DFT results

[LAK] fluorine on oxygen's site in a stack of monoclinic HfO2(010) sandwiched between TiN(001) electrodes, d = 2.1 Å from the electrode's outermost plane, interface 1, 3 Hf + 1 Ti coordination, 9.4×10¹³ cm^-2 (remark: one site in one model; includes another atom's leaving its site; includes a wider rearrangement of the stack; only its sign was checked against measurements): Δφ_bn (positive if EWF rises) = -0.21 eV